Calculated properties

compound; system; functional; remark; result
bare (100) face of TiN; "reaction Ru(PhEt)(Et-chd) → Ru(PhEt)* + Et-chd* (Ru(PhEt)(Et-chd) = (1-ethyl-1,4-cyclohexadiene)(ethylbenzene)ruthenium) at a full inhibitor layer of butylphosphonic acid (bound by BuPO3H2 → PC4H10O3* + ½ H2; 5.6 per nm²), supercell area of 1.78 nm²"; r2SCAN+rVV10; "not checked against measurements; a structure isn't fully relaxed; a surface atom is drawn up, over an unknown barrier; from a constrained structure, not a true saddle; its electronic state is in doubt"; "transition-state energy (relative to the separated reactants) 10.34 eV; activation barrier (from the adsorbed state) 10.86 eV; shift of the transition-state energy by the inhibitor (inhibited less uninhibited surface, each at its best site) 10.23 eV"
clean (110) facet of W; "reaction [C7H5O]* + MoCl5 → Cl* + [C7H5O]MoCl4* at a full inhibitor layer of benzaldehyde (bound by benzaldehyde → C7H5O* + ½ H2; 2.0 per nm²), supercell area of 1.48 nm²"; optB88-vdW//r2SCAN+rVV10; not checked against measurements; "transition-state energy (relative to the separated reactants) -0.90 eV; activation barrier (from the adsorbed state) 1.02 eV; reaction energy (from the separated reactants to the adsorbed products) -1.99 eV"
amorphous SiO2 with 4.1 OH per nm²; "reaction O-H* + MoOCl4 → O-MoOCl3* + HCl at a full inhibitor layer of acetic acid (bound by AcOH + OH* → C2H3O2* + H2O; 3.4 per nm²), 1.45 nm² cell"; HSE06-D3(BJ)//r2SCAN+rVV10; "not checked against measurements; an unconfirmed saddle; one patch of a glass that a learned potential made; the slab has a lower form"; "transition-state energy (relative to the separated reactants) 1.62 eV; activation barrier (from the adsorbed state) 2.66 eV; shift of the transition-state energy by the inhibitor (inhibited less uninhibited surface, each at its best site) 2.03 eV"
clean (0001) facet of Ru; "reaction HfCp(NMe2)3 → C11H22HfN3* + H* (by C-H scission; HfCp(NMe2)3 = (cyclopentadienyl)tris(dimethylamido)hafnium) at a full inhibitor layer of acetic acid (bound by AcOH → C2H3O2* + ½ H2; 7.6 per nm²), less one molecule per cell,, supercell area of 1.57 nm²"; r2SCAN+rVV10; not checked against measurements; "transition-state energy (relative to the separated reactants) 0.74 eV; activation barrier (from the adsorbed state) 1.40 eV; shift of the transition-state energy by the inhibitor (inhibited less uninhibited surface, each at its best site) 3.79 eV"